Computed values

ZrNa2PoO6 in R-3, No. 148 was studied in r2SCAN shifted to the HSE06 gap, where its photon energy at which the direct absorption coefficient reaches 1 μm⁻¹ equals 2.95 eV, its calculated blueshift of the absorption onset from the bandgap equals 0.30 eV, its photon energy at which the direct absorption coefficient reaches 10 μm⁻¹ equals 3.41 eV, its 589 nm absorption coefficient due to k-conserving transitions equals 0.00 per μm and its theoretical maximum power conversion efficiency of a 0.5 μm thick solar cell from direct absorption equals 4.7 %.

Within r2SCAN+U shifted to the HSE06 gap, UNa2KBr6 in R3, No. 146 is found to have a photon energy at which the direct absorption coefficient reaches 1 μm⁻¹ of 3.21 eV, a calculated blueshift of the absorption onset from the bandgap of 0.02 eV, a photon energy at which the direct absorption coefficient reaches 10 μm⁻¹ of 3.46 eV, a 589 nm absorption coefficient due to k-conserving transitions of 0.00 per μm and a theoretical maximum power conversion efficiency of a 0.5 μm thick solar cell from direct absorption of 2.0 %.

LaSrSi4N7 in P63mc, No. 186 was studied in r2SCAN shifted to the HSE06 gap, where its photon energy at which the direct absorption coefficient reaches 1 μm⁻¹ equals 4.64 eV, its calculated blueshift of the absorption onset from the bandgap equals 0.98 eV, its photon energy at which the direct absorption coefficient reaches 10 μm⁻¹ equals 5.12 eV, its 589 nm absorption coefficient due to k-conserving transitions equals 0.00 per μm and its theoretical maximum power conversion efficiency of a 0.5 μm thick solar cell from direct absorption equals 0.0 %.

C8H10ClNO3 in P-1, No. 2 was studied in r2SCAN+rVV10 shifted to the HSE06 gap, where its photon energy at which the direct absorption coefficient reaches 1 μm⁻¹ equals 3.78 eV, its calculated blueshift of the absorption onset from the bandgap equals 0.04 eV, its photon energy at which the direct absorption coefficient reaches 10 μm⁻¹ equals 3.79 eV, its 589 nm absorption coefficient due to k-conserving transitions equals 0.00 per μm and its theoretical maximum power conversion efficiency of a 0.5 μm thick solar cell from direct absorption equals 0.3 %.